crystal	space group	case	method	density of states within about 0.4 eV of the Fermi level [states/eV per atom]
rock-salt SnP	Fm-3m	Bi substituting for Sn, 1 in 16	AM05	0.334
CrWCN	Pmm2	Cr-site vanadium, 25% V	r²SCAN	0.348